DFT results

* Au2Ga (Cmc21), r2SCAN structure, axes a < c < b: HSE06 + Boltzmann transport with a constant mean free path (remark: not checked against measurements) three-axis average of the transverse orbital MR at a field-mean free path product of 100 T nm 3.8 %, three-axis average of the transverse orbital MR at a field-mean free path product of 1000 T nm 96 %, longitudinal orbital MR ratio [ρ(B) − ρ(0)]/ρ(0) at Bℓ = 100 T nm, three-axis mean 1.8 %, longitudinal orbital MR ratio [ρ(B) − ρ(0)]/ρ(0) at Bℓ = 1000 T nm, three-axis mean 31 %
* Zr5Sn3B (P6_3/mcm, #193), r2SCAN-relaxed structure: LAK + Boltzmann transport with a constant mean free path (remark: not checked against measurements) three-axis average of the transverse orbital MR at a field-mean free path product of 100 T nm 4.0 %, three-axis average of the transverse orbital MR at a field-mean free path product of 1000 T nm 67 %, longitudinal orbital MR ratio [ρ(B) − ρ(0)]/ρ(0) at Bℓ = 100 T nm, three-axis mean 1.7 %, longitudinal orbital MR ratio [ρ(B) − ρ(0)]/ρ(0) at Bℓ = 1000 T nm, three-axis mean 20 %
* D022 Al3Ta, r2SCAN-relaxed structure: HSE06 + Boltzmann transport with a constant mean free path (remark: not checked against measurements) three-axis average of the transverse orbital MR at a field-mean free path product of 100 T nm 2.0 %, three-axis average of the transverse orbital MR at a field-mean free path product of 1000 T nm 70 %, longitudinal orbital MR ratio [ρ(B) − ρ(0)]/ρ(0) at Bℓ = 100 T nm, three-axis mean 0.45 %, longitudinal orbital MR ratio [ρ(B) − ρ(0)]/ρ(0) at Bℓ = 1000 T nm, three-axis mean 5.9 %
* RbHg2 (Imma, #74), r2SCAN-relaxed structure, a < b < c: r2SCAN + Boltzmann transport with a constant mean free path (remark: not checked against measurements) three-axis average of the transverse orbital MR at a field-mean free path product of 100 T nm 2.1 %, three-axis average of the transverse orbital MR at a field-mean free path product of 1000 T nm 47 %, longitudinal orbital MR ratio [ρ(B) − ρ(0)]/ρ(0) at Bℓ = 100 T nm, three-axis mean 1.9 %, longitudinal orbital MR ratio [ρ(B) − ρ(0)]/ρ(0) at Bℓ = 1000 T nm, three-axis mean 30 %
* pyrite-type RhSe2, r2SCAN-relaxed structure: r2SCAN + Boltzmann transport with a constant mean free path (remark: not checked against measurements) three-axis average of the transverse orbital MR at a field-mean free path product of 100 T nm 2.0 %, three-axis average of the transverse orbital MR at a field-mean free path product of 1000 T nm 35 %, longitudinal orbital MR ratio [ρ(B) − ρ(0)]/ρ(0) at Bℓ = 100 T nm, three-axis mean 1.0 %, longitudinal orbital MR ratio [ρ(B) − ρ(0)]/ρ(0) at Bℓ = 1000 T nm, three-axis mean 20 %
* Ru3Sn7 (Im-3m, #229), r2SCAN-relaxed structure: r2SCAN + spin-orbit coupling + Boltzmann transport with a constant mean free path (remark: not checked against measurements) three-axis average of the transverse orbital MR at a field-mean free path product of 100 T nm 4.2 %, three-axis average of the transverse orbital MR at a field-mean free path product of 1000 T nm 110 %, longitudinal orbital MR ratio [ρ(B) − ρ(0)]/ρ(0) at Bℓ = 100 T nm, three-axis mean 2.5 %, longitudinal orbital MR ratio [ρ(B) − ρ(0)]/ρ(0) at Bℓ = 1000 T nm, three-axis mean 36 %
* Sr3Rh8B6 (Fmmm, #69), r2SCAN-relaxed structure, a < b < c: r2SCAN + Boltzmann transport with a constant mean free path (remark: not checked against measurements) three-axis average of the transverse orbital MR at a field-mean free path product of 100 T nm 2.1 %, three-axis average of the transverse orbital MR at a field-mean free path product of 1000 T nm 61 %, longitudinal orbital MR ratio [ρ(B) − ρ(0)]/ρ(0) at Bℓ = 100 T nm, three-axis mean 0.63 %, longitudinal orbital MR ratio [ρ(B) − ρ(0)]/ρ(0) at Bℓ = 1000 T nm, three-axis mean 11 %
* Ta2N (P-3m1), r2SCAN structure: LAK + Boltzmann transport with a constant mean free path (remark: not checked against measurements) three-axis average of the transverse orbital MR at a field-mean free path product of 100 T nm 1.5 %, three-axis average of the transverse orbital MR at a field-mean free path product of 1000 T nm 32 %, longitudinal orbital MR ratio [ρ(B) − ρ(0)]/ρ(0) at Bℓ = 100 T nm, three-axis mean 0.66 %, longitudinal orbital MR ratio [ρ(B) − ρ(0)]/ρ(0) at Bℓ = 1000 T nm, three-axis mean 15 %
* LaGaBi2 (P6/mmm, #191), r2SCAN-relaxed structure: LAK + Boltzmann transport with a constant mean free path (remark: not checked against measurements; without dispersion, so weakly bound layers or chains may lie too far apart) three-axis average of the transverse orbital MR at a field-mean free path product of 100 T nm 9.7 %, three-axis average of the transverse orbital MR at a field-mean free path product of 1000 T nm 180 %, longitudinal orbital MR ratio [ρ(B) − ρ(0)]/ρ(0) at Bℓ = 100 T nm, three-axis mean 5.5 %, longitudinal orbital MR ratio [ρ(B) − ρ(0)]/ρ(0) at Bℓ = 1000 T nm, three-axis mean 62 %
* AuCu3-type LuPd3, r2SCAN-relaxed structure: PBEsol + Boltzmann transport with a constant mean free path (remark: not checked against measurements) three-axis average of the transverse orbital MR at a field-mean free path product of 100 T nm 0.98 %, three-axis average of the transverse orbital MR at a field-mean free path product of 1000 T nm 27 %, longitudinal orbital MR ratio [ρ(B) − ρ(0)]/ρ(0) at Bℓ = 100 T nm, three-axis mean 0.42 %, longitudinal orbital MR ratio [ρ(B) − ρ(0)]/ρ(0) at Bℓ = 1000 T nm, three-axis mean 11 %
* Ni2P (P-62m), r2SCAN structure: r2SCAN + Boltzmann transport with a constant mean free path (remark: not checked against measurements) three-axis average of the transverse orbital MR at a field-mean free path product of 100 T nm 1.8 %, three-axis average of the transverse orbital MR at a field-mean free path product of 1000 T nm 50 %, longitudinal orbital MR ratio [ρ(B) − ρ(0)]/ρ(0) at Bℓ = 100 T nm, three-axis mean 0.88 %, longitudinal orbital MR ratio [ρ(B) − ρ(0)]/ρ(0) at Bℓ = 1000 T nm, three-axis mean 20 %
* ZrB12 (Fm-3m, #225), r2SCAN-relaxed structure: r2SCAN + Boltzmann transport with a constant mean free path (remark: not checked against measurements) three-axis average of the transverse orbital MR at a field-mean free path product of 100 T nm 0.27 %, three-axis average of the transverse orbital MR at a field-mean free path product of 1000 T nm 12 %, longitudinal orbital MR ratio [ρ(B) − ρ(0)]/ρ(0) at Bℓ = 100 T nm, three-axis mean 0.13 %, longitudinal orbital MR ratio [ρ(B) − ρ(0)]/ρ(0) at Bℓ = 1000 T nm, three-axis mean 5.4 %
* C15b Laves phase MgCu4Sn, r2SCAN-relaxed structure: r2SCAN + Boltzmann transport with a constant mean free path (remark: not checked against measurements) three-axis average of the transverse orbital MR at a field-mean free path product of 100 T nm 1.2 %, three-axis average of the transverse orbital MR at a field-mean free path product of 1000 T nm 61 %, longitudinal orbital MR ratio [ρ(B) − ρ(0)]/ρ(0) at Bℓ = 100 T nm, three-axis mean 0.41 %, longitudinal orbital MR ratio [ρ(B) − ρ(0)]/ρ(0) at Bℓ = 1000 T nm, three-axis mean 11 %
* LaNiGa (P2_1/c, #14), r2SCAN-relaxed structure, a < b < c: PBEsol + Boltzmann transport with a constant mean free path (remark: not checked against measurements) three-axis average of the transverse orbital MR at a field-mean free path product of 100 T nm 3.2 %, three-axis average of the transverse orbital MR at a field-mean free path product of 1000 T nm 84 %, longitudinal orbital MR ratio [ρ(B) − ρ(0)]/ρ(0) at Bℓ = 100 T nm, three-axis mean 1.6 %, longitudinal orbital MR ratio [ρ(B) − ρ(0)]/ρ(0) at Bℓ = 1000 T nm, three-axis mean 25 %
* Pd2Tl (Pnma, #62), after r2SCAN structural relaxation, unit cell with b < a < c: r2SCAN + spin-orbit coupling + Boltzmann transport with a constant mean free path (remark: not checked against measurements) three-axis average of the transverse orbital MR at a field-mean free path product of 100 T nm 2.4 %, three-axis average of the transverse orbital MR at a field-mean free path product of 1000 T nm 55 %, longitudinal orbital MR ratio [ρ(B) − ρ(0)]/ρ(0) at Bℓ = 100 T nm, three-axis mean 1.2 %, longitudinal orbital MR ratio [ρ(B) − ρ(0)]/ρ(0) at Bℓ = 1000 T nm, three-axis mean 24 %
* HfNiGe (Pnma, #62), after r2SCAN structural relaxation, unit cell with b < a < c: HSE06 + Boltzmann transport with a constant mean free path (remark: not checked against measurements; its Fermi surface is small, so slight doping could change this greatly) three-axis average of the transverse orbital MR at a field-mean free path product of 100 T nm 4.1 %, three-axis average of the transverse orbital MR at a field-mean free path product of 1000 T nm 170 %, longitudinal orbital MR ratio [ρ(B) − ρ(0)]/ρ(0) at Bℓ = 100 T nm, three-axis mean 0.84 %, longitudinal orbital MR ratio [ρ(B) − ρ(0)]/ρ(0) at Bℓ = 1000 T nm, three-axis mean 11 %
* CaCdGe (P-62m, #189), r2SCAN-relaxed structure: r2SCAN + spin-orbit coupling + Boltzmann transport with a constant mean free path (remark: not checked against measurements; its Fermi surface is small, so slight doping could change this greatly) three-axis average of the transverse orbital MR at a field-mean free path product of 100 T nm 4.0 %, three-axis average of the transverse orbital MR at a field-mean free path product of 1000 T nm 220 %, longitudinal orbital MR ratio [ρ(B) − ρ(0)]/ρ(0) at Bℓ = 100 T nm, three-axis mean 1.0 %, longitudinal orbital MR ratio [ρ(B) − ρ(0)]/ρ(0) at Bℓ = 1000 T nm, three-axis mean 16 %
* Mg3Cd (P63/mmc), r2SCAN structure: r2SCAN + Boltzmann transport with a constant mean free path (remark: not checked against measurements) three-axis average of the transverse orbital MR at a field-mean free path product of 100 T nm 5.7 %, three-axis average of the transverse orbital MR at a field-mean free path product of 1000 T nm 110 %, longitudinal orbital MR ratio [ρ(B) − ρ(0)]/ρ(0) at Bℓ = 100 T nm, three-axis mean 3.0 %, longitudinal orbital MR ratio [ρ(B) − ρ(0)]/ρ(0) at Bℓ = 1000 T nm, three-axis mean 39 %
* La5B2N6 (C2/m, #12), crystal structure from r²SCAN, cell edges b, c, a in order of increasing length: HSE06 + Boltzmann transport with a constant mean free path (remark: not checked against measurements) three-axis average of the transverse orbital MR at a field-mean free path product of 100 T nm 0.40 %, three-axis average of the transverse orbital MR at a field-mean free path product of 1000 T nm 31 %, longitudinal orbital MR ratio [ρ(B) − ρ(0)]/ρ(0) at Bℓ = 100 T nm, three-axis mean 0.053 %, longitudinal orbital MR ratio [ρ(B) − ρ(0)]/ρ(0) at Bℓ = 1000 T nm, three-axis mean 3.4 %
* BaPd2Sb2 (I4/mmm), r2SCAN structure: r2SCAN + Boltzmann transport with a constant mean free path (remark: not checked against measurements; without dispersion, so weakly bound layers or chains may lie too far apart) three-axis average of the transverse orbital MR at a field-mean free path product of 100 T nm 0.77 %, three-axis average of the transverse orbital MR at a field-mean free path product of 1000 T nm 24 %, longitudinal orbital MR ratio [ρ(B) − ρ(0)]/ρ(0) at Bℓ = 100 T nm, three-axis mean 0.18 %, longitudinal orbital MR ratio [ρ(B) − ρ(0)]/ρ(0) at Bℓ = 1000 T nm, three-axis mean 7.2 %
* Nb3B3C (Cmcm, #63), crystal structure from r2SCAN, cell edges c, a, b in order of increasing length: LAK + Boltzmann transport with a constant mean free path (remark: not checked against measurements) three-axis average of the transverse orbital MR at a field-mean free path product of 100 T nm 4.3 %, three-axis average of the transverse orbital MR at a field-mean free path product of 1000 T nm 95 %, longitudinal orbital MR ratio [ρ(B) − ρ(0)]/ρ(0) at Bℓ = 100 T nm, three-axis mean 2.1 %, longitudinal orbital MR ratio [ρ(B) − ρ(0)]/ρ(0) at Bℓ = 1000 T nm, three-axis mean 24 %
* Bi5Cu4S10 (C2/m), r2SCAN structure, axes b < c < a: PBEsol + Boltzmann transport with a constant mean free path (remark: not checked against measurements) three-axis average of the transverse orbital MR at a field-mean free path product of 100 T nm 4.1 %, three-axis average of the transverse orbital MR at a field-mean free path product of 1000 T nm 94 %, longitudinal orbital MR ratio [ρ(B) − ρ(0)]/ρ(0) at Bℓ = 100 T nm, three-axis mean 2.4 %, longitudinal orbital MR ratio [ρ(B) − ρ(0)]/ρ(0) at Bℓ = 1000 T nm, three-axis mean 36 %
* La5RuPb3 (P6_3/mcm, #193), r2SCAN-relaxed structure: r2SCAN + spin-orbit coupling + Boltzmann transport with a constant mean free path (remark: not checked against measurements) three-axis average of the transverse orbital MR at a field-mean free path product of 100 T nm 3.6 %, three-axis average of the transverse orbital MR at a field-mean free path product of 1000 T nm 110 %, longitudinal orbital MR ratio [ρ(B) − ρ(0)]/ρ(0) at Bℓ = 100 T nm, three-axis mean 1.7 %, longitudinal orbital MR ratio [ρ(B) − ρ(0)]/ρ(0) at Bℓ = 1000 T nm, three-axis mean 36 %
* YSn2 (Cmcm, #63), crystal structure from r2SCAN, cell edges c, a, b in order of increasing length: r2SCAN + Boltzmann transport with a constant mean free path (remark: not checked against measurements) three-axis average of the transverse orbital MR at a field-mean free path product of 100 T nm 1.9 %, three-axis average of the transverse orbital MR at a field-mean free path product of 1000 T nm 44 %, longitudinal orbital MR ratio [ρ(B) − ρ(0)]/ρ(0) at Bℓ = 100 T nm, three-axis mean 1.1 %, longitudinal orbital MR ratio [ρ(B) − ρ(0)]/ρ(0) at Bℓ = 1000 T nm, three-axis mean 22 %